First-principles data

compound & symmetry & system & method & result \\
\hline
Ti6ZnSn & P-6m2 & - & r²SCAN & formation energy -0.21 eV/atom \\
AlPdSm & Pnma & - & r²SCAN & bulk modulus 98 GPa \\
AlTbSi2 & P-3m1 & (10-11) surface & r²SCAN & work function 3.92 eV \\
GaNb5C2 & Immm & - & time-dependent r2SCAN & main peak of electron energy loss by TDDFT 21.7 eV \\
TiLu2O5 & Ama2 & (011) surface & r²SCAN & surface energy 0.87 J/m2 \\
RuP4 & C2221 & - & r²SCAN & lattice thermal conductivity along a at 300 K by the Boltzmann equation in r2SCAN 31.70 W/(m K); lattice thermal conductivity along b at 300 K by the Boltzmann equation in r2SCAN 27.64 W/(m K); lattice thermal conductivity along c at 300 K by the Boltzmann equation in r2SCAN 23.18 W/(m K); free path beyond which half of the heat is carried at 300 K by the Boltzmann equation in r2SCAN 97.2 nm; mean lattice thermal conductivity with one isotope of each element at 300 K by the Boltzmann equation in r2SCAN 28.52 W/(m K); share of the heat-carrying phonons' scattering that is by four-phonon collisions at 300 K by the Boltzmann equation in r2SCAN 1.9 % \\
InTi2N MAX phase & - & - & r²SCAN & mean ε2 of the transitions between bands from 800 to 2500 nm 29.1; mean absorption of a small sphere in water from 700 to 1350 nm 4.8 μm² per μm³; mean absorption of a small sphere in water from 400 to 700 nm 14.9 μm² per μm³ \\
Mo4W2Nb3 & P-3m1 & (0001) surface & r²SCAN & work function 3.52 eV \\